Computed values

| Formula | Symmetry | System | Functional | Remark | Ionization potential (IP) [eV] | experiment |
|---|---|---|---|---|---|---|
| orthorhombic ZrO₂(010) | Pnma | slab thickness = 3.4 Å | AM05 | - | 6.99 | - |
| monoclinic HfPt₂Se₆ | C2/m | 2D form, 2 layers thick | GGA-PBE | - | 5.28 | - |
| Hf3Zr2S10 | C2/m | sheet, 2 layers | PBE+D3(BJ) | - | 6.33 | - |
| diamond cubic Si | Fd-3m | (001) surface, 16.3 Å film, hydrogen-capped | HSE06@PBE | - | 5.19 | - |
| CsBrF6 | R-3 | (11-20) surface, 4.0 Å film | GGA-PBEsol | - | 8.14 | - |
| orthorhombic Sc₃In₂N₅(010) | Immm | slab thickness = 9.1 Å | GGA-PBE | - | 3.95 | - |
| fluorite CdF₂(111) | - | slab thickness = 12.5 Å | r²SCAN | - | 8.60 | CdF2 (Fm-3m): ionisation energy = 11.7 eV (photoemission threshold, Ar-sputtered and annealed surface, UPS) |
| tetragonal Sc₂S₂Se(100) | I4̄m2 | slab thickness = 7.6 Å | GGA-PBEsol | - | 5.78 | - |
| Al5P3As2 | R3m | (11-20) surface, 7.9 Å film | TPSS | - | 5.65 | - |
| B2NAs | C2/m | (010) surface, 6.6 Å film | r²SCAN | - | 5.19 | - |
| rutile GeO₂(001) | P4₂/mnm | slab thickness = 5.8 Å | GGA-PBE | - | 8.11 | - |
| wurtzite CdS(101̄0) | - | slab thickness = 3.6 Å | PBE0@PBE | - | 6.75 | CdS (P63mc): ionisation energy = 7.21 eV |
| hexagonal Al₂SeS | P6₃mc | 2D form, 2 layers thick | r²SCAN+D4 | - | 6.08 | - |
| orthorhombic W₂S₃Te | Pmc2₁ | 2D form, 2 layers thick | r²SCAN+rVV10 | doubtful | 4.08 | - |
| zinc-blende InSb(110) | F4̄3m | slab thickness = 7.0 Å | TPSS | - | 4.60 | ionisation energy = 4.77 eV (single crystal, (110) face, 300 K, p-type, 5e14 cm-3, photoelectric emission) |
| rhombohedral Si₂GeSn(112̄0) | R3m | H-passivated thin film, t = 8.2 Å | r²SCAN+rVV10 | - | 4.72 | - |